First-principles data

In₂O₃ (amorphous), In atom (bonded to 6 O; 3.64 Å from the defect) at interstitial H (charge -1; as H on metal; nearest metals In at 1.9 Å, In at 2.0 Å, In at 2.9 Å, In at 3.0 Å and In at 3.2 Å) by LAK on r2SCAN geometries (remark: such values missed their lab check, which had only other elements; a learned potential made the glass; usually not the lowest form at this charge; the sign means little, as η is near 1) -> C_Q (e²qQ/h) of ¹¹⁵In 194 MHz
amorphous InGaZnO4 (cooled at 270 K/ps), In atom (bonded to 4 O; 3.58 Å from the defect) at an O vacancy (charge 0; the missing O was bonded to 2 In and 2 Zn; nearest metals In at 1.4 Å, Zn at 2.0 Å, Zn at 2.0 Å, Zn at 3.3 Å and Ga at 3.3 Å) by LAK on r2SCAN geometries (remark: such values missed their lab check, which had only other elements; a learned potential made the glass; the structure isn't a minimum in HSE06; includes a lasting rearrangement of the glass) -> C_Q (e²qQ/h) of ¹¹⁵In 138 MHz
amorphous In-Ga-Zn-O (In:Ga:Zn = 3:1:2), In atom (bonded to 5 O and 1 H; to 5 O without the defect; 2.06 Å from the defect) at interstitial H (charge -1; as H on metal; nearest metals In at 1.8 Å, In at 2.1 Å, Zn at 2.6 Å, Ga at 3.1 Å and In at 3.2 Å) by LAK on r2SCAN geometries (remark: such values missed their lab check, which had only other elements; a learned potential made the glass; usually not the lowest form at this charge) -> C_Q (e²qQ/h) of ¹¹⁵In 209 MHz
amorphous indium gallium oxide with an atomic In:Ga ratio of 3:1, In atom (bonded to 5 O at 2.05 to 2.23 Å), sample 1, generated by quenching, no defect introduced by r2SCAN with semicore states (remark: such values missed their lab check, which had only other elements; a learned potential made the glass; the sign means little, as η is near 1) -> C_Q (e²qQ/h) of ¹¹⁵In -147 MHz